{"compound": "sublimation of Re2(CO)10", "system": "molecular crystal, space group C2/c, 2 formula units per primitive cell", "method": "rev-vdW-DF2", "remark": "this method missed its lab check on differences between like compounds; probably too high, as the crystal has no thermal expansion or disorder", "molar entropy of sublimation at T = 298 K and p = 1 bar [J/(mol K)]": 227}
{"compound": "ZnCl2 sublimation as Zn2Cl4 vapor (2 formula units per gas molecule)", "system": "layered structure, space group P42/nmc, 2 formula units per primitive cell", "method": "rev-vdW-DF2", "remark": "this method missed its lab check on differences between like compounds; probably too high, as the crystal has no thermal expansion or disorder", "molar entropy of sublimation at T = 298 K and p = 1 bar [J/(mol K)]": 216}
{"compound": "solid C4H11ClGe (SMILES [CH3][Ge]([CH3])([CH3])[CH2]Cl)", "system": "molecular crystal, space group Pna21, 4 formula units per primitive cell, hypothetical packing copied from the Si analogue", "method": "rev-vdW-DF2", "remark": "this method missed its lab check on differences between like compounds; probably too high, as the crystal has no thermal expansion or disorder", "molar entropy of sublimation at T = 298 K and p = 1 bar [J/(mol K)]": 183}
{"compound": "solid Mo(C4H6)3 (C4H6 has SMILES C=CC=C)", "system": "molecular crystal, space group P63/m, 2 formula units per primitive cell, an ordered model of a disordered crystal", "method": "rev-vdW-DF2", "remark": "this method missed its lab check on differences between like compounds; probably too high, as the crystal has no thermal expansion or disorder", "molar entropy of sublimation at T = 298 K and p = 1 bar [J/(mol K)]": 179}
{"compound": "sublimation Zr2(C6H15NSi)2(NMe2)4(s) → Zr2(C6H15NSi)2(NMe2)4(g) (C6H15NSi has SMILES CC(C)(C)[Si](C)(C)[N-2])", "system": "molecular crystal, space group P21/c, 2 formula units per primitive cell", "method": "rev-vdW-DF2", "remark": "this method missed its lab check on differences between like compounds; probably too high, as the crystal has no thermal expansion or disorder; a very soft mode may overstate the entropy and pressure", "molar entropy of sublimation at T = 298 K and p = 1 bar [J/(mol K)]": 294}
{"compound": "sublimation of Al2Br6", "system": "molecular crystal, space group P21/c, 2 formula units per primitive cell", "method": "rev-vdW-DF2", "remark": "this method missed its lab check on differences between like compounds; probably too high, as the crystal has no thermal expansion or disorder; a very soft mode may overstate the entropy and pressure", "molar entropy of sublimation at T = 298 K and p = 1 bar [J/(mol K)]": 200}
{"compound": "HfCl4 sublimation as Hf2Cl8 vapor (2 formula units per gas molecule)", "system": "chain structure, space group P2/c, 2 formula units per primitive cell", "method": "rev-vdW-DF2", "remark": "this method missed its lab check on differences between like compounds; probably too high, as the crystal has no thermal expansion or disorder", "molar entropy of sublimation at T = 298 K and p = 1 bar [J/(mol K)]": 259}
{"compound": "solid AsI3", "system": "molecular crystal, space group R-3, 2 formula units per primitive cell", "method": "rev-vdW-DF2", "remark": "this method missed its lab check on differences between like compounds; probably too high, as the crystal has no thermal expansion or disorder; the crystal's bond lengths may be wrong, to judge by measurements; the crystal's vibrations may need more k-points", "molar entropy of sublimation at T = 298 K and p = 1 bar [J/(mol K)]": 185}
{"compound": "solid Zn(C14H28N3OS)2 (C14H28N3OS has SMILES CC(C)N(C(=O)N=C([S-])N(C(C)C)C(C)C)C(C)C)", "system": "molecular crystal, space group P21, 2 formula units per primitive cell", "method": "rev-vdW-DF2", "remark": "this method missed its lab check on differences between like compounds; probably too high, as the crystal has no thermal expansion or disorder; a very soft mode may overstate the entropy and pressure", "molar entropy of sublimation at T = 298 K and p = 1 bar [J/(mol K)]": 296}
{"compound": "solid Si4O4Cl8 (SMILES Cl[Si]1(Cl)O[Si](Cl)(Cl)O[Si](Cl)(Cl)O[Si](Cl)(Cl)O1)", "system": "molecular crystal, space group P-1, 1 formula unit per primitive cell", "method": "rev-vdW-DF2", "remark": "this method missed its lab check on differences between like compounds; probably too high, as the crystal has no thermal expansion or disorder; a very soft mode may overstate the entropy and pressure", "molar entropy of sublimation at T = 298 K and p = 1 bar [J/(mol K)]": 249}
{"compound": "Mo(C6H6)2(s)", "system": "molecular crystal, space group Pa-3, 4 formula units per primitive cell, hypothetical packing copied from the Cr analogue", "method": "rev-vdW-DF2", "remark": "this method missed its lab check on differences between like compounds; probably too high, as the crystal has no thermal expansion or disorder; the crystal wasn't fully relaxed", "molar entropy of sublimation at T = 298 K and p = 1 bar [J/(mol K)]": 176}
{"compound": "solid Pd(C8H8NO)2 (C8H8NO has SMILES CC([O-])=Cc1ccccn1)", "system": "molecular crystal, space group P21/c, 2 formula units per primitive cell", "method": "rev-vdW-DF2", "remark": "this method missed its lab check on differences between like compounds; probably too high, as the crystal has no thermal expansion or disorder", "molar entropy of sublimation at T = 298 K and p = 1 bar [J/(mol K)]": 252}